DFT results

Crystal, Space group, Case, Functional, Remark, Result
Rb2MnBr4, "I4/mmm, No. 139", "Cs_Rb, 1 in 8", DFT (PBEsol), -, net spin moment of the cell 0.000 μB; largest spin moment on one atom 4.359 μB
zinc-blende GaP, F-43m, "Pd substituting for Ga, 1 in 27", DFT (r2SCAN), "doubtful: the moment doesn't fit the electron count, so bands are partly filled on this k-mesh", net spin moment of the cell 1.25 μB; largest spin moment on one atom 0.296 μB
Li2MgZnN2, R3m, "neutral Zn-on-N antisite (next to 4 Li, 3 Mg and 1 Zn), 24-atom cell", TASK, "doubtful: the moment doesn't fit the electron count, so bands are partly filled on this k-mesh", net spin moment of the cell 1.751 μB; largest spin moment on one atom 0.383 μB
CdZnO2, P3m1, "neutral Cd vacancy (site 1 of 3), 36-atom cell", DFT (r2SCAN), "doubtful: the moment doesn't fit the electron count, so bands are partly filled on this k-mesh", net spin moment of the cell 1.751 μB; largest spin moment on one atom 0.372 μB
MgZn5S2Se4, "Cm, No. 8", "neutral V_Zn (site 1 of 5), 24-atom cell", rev-vdW-DF2, doubtful, net spin moment of the cell 0.270 μB; largest spin moment on one atom 0.063 μB
β-CoSO4, -, "neutral V_O (1-fold site), 48-atom cell", DFT (PBEsol), not the ground state, net spin moment of the cell 24 μB; largest spin moment on one atom 2.540 μB
orthorhombic LaGaO3, "Pnma, No. 62", "Ti_La, 1 in 8", DFT (PBEsol), -, net spin moment of the cell 1 μB; largest spin moment on one atom 0.790 μB
Cs3Au2I, P4/mmm, "Zn substituting for Au, 25% Zn", DFT (r2SCAN), "doubtful: the moment doesn't fit the electron count, so bands are partly filled on this k-mesh", net spin moment of the cell 0.719 μB; largest spin moment on one atom 0.049 μB
Pb5CdSe3Te3, "Pmm2, No. 25", "neutral Te_Pb (site 1 of 5), 24-atom cell", DFT (r2SCAN), "doubtful: the moment doesn't fit the electron count, so bands are partly filled on this k-mesh", net spin moment of the cell 0.546 μB; largest spin moment on one atom 0.180 μB
Cd4Zn2Se5Te, "Cm, No. 8", "neutral V_Zn (next to 2 Se and 2 Te), 36-atom cell", AM05, "doubtful: the moment doesn't fit the electron count, so bands are partly filled on this k-mesh", net spin moment of the cell 0.579 μB; largest spin moment on one atom 0.137 μB
monoclinic AlNbO4, C2/m, "Zr substituting for Al, 1 in 6", DFT (PBEsol), doubtful, net spin moment of the cell 0.100 μB; largest spin moment on one atom 0.017 μB
CsRbLi4Sb2, "Pmm2, No. 25", "neutral V_Rb, 32-atom cell", DFT (LDA), doubtful, net spin moment of the cell 0.403 μB; largest spin moment on one atom 0.052 μB
Rb2TeN2, "C2/c, No. 15", "C_N, 1 in 12", DFT (r2SCAN), doubtful: the cell isn't fully relaxed, net spin moment of the cell 1 μB; largest spin moment on one atom 0.162 μB
Ru3Co3Ni2Al4, "P2/m, No. 10", "Pd_Co (8-fold site), 16.7% Pd", DFT (PBEsol), doubtful, net spin moment of the cell 3.172 μB
Cs6Na3Ir3O2Cl16, "P-1, No. 2", far pair, DFT (r2SCAN), -, net spin moment of the cell 2 μB; largest spin moment on one atom 0.490 μB; interaction energy of the pair (negative for attraction) -0.056 eV
SrBi2ZrO6, R3, "Sn substituting for Bi (site 2 of 2), 1 in 8", DFT (r2SCAN), -, net spin moment of the cell 1 μB; largest spin moment on one atom 0.181 μB